Calculations on a Ge_{Si} center (next to 2 C) in Si4C (I41/amd) (1 out of 40) with DFT (PBEsol) yield an energy of substitution of 0.43 eV.
With MGGAC, we obtain for a (0001) thin film of NbAu4 (parent-cubic {111} orientation, thickness of about 12 Å, with replacement of the outermost gold by nickel) (remark: doubtful) a magnetic moment of 0.43 μB/atom.
Calculations on the (1 1 0) facet of Y3PdZn2 (P4/mmm) (d_slab = 7.5 Å) with optB88-vdW (remark: doubtful) yield an average DOS within approximately ±0.2 eV of the Fermi level of 0.954 states/eV per atom.
With r2SCAN meta-GGA, we obtain for a Co_{Rh} center in ScRhPtSn (I-4m2) (1 out of 8) an a-axis length of 4.241 Å, a lattice constant c of 7.492 Å, a mean distance between the dopant and its 12 nearest neighbours of 2.875 Å and a ΔV/V (per-atom volumes) of -0.070 %.
Calculations on the (1 1 0) facet of CsCl-type zirconium cobalt (d_slab = 6.7 Å) with MVS (remark: not the ground state) yield an E_vac − E_F of 3.97 eV.
With HSE06 hybrid DFT, we obtain for Cu3AgBi2O8 (P-1) a magnetic moment of 0.14 μB/atom.
With PBEsol+DMFT, we obtain for Ir3Rh3Al8 (Pm) a max. long-lived d moment (PM state) of 0.059 Bohr magnetons, a largest instantaneous d-shell magnetic moment of 1.093 Bohr magnetons and a quasiparticle mass renormalisation of 1.024.
Calculations on the (0 1 0) facet of ordered In0.5Al0.5N (Pna21) (d_slab = 16.6 Å) with HSEsol yield an ionization energy of 6.30 eV.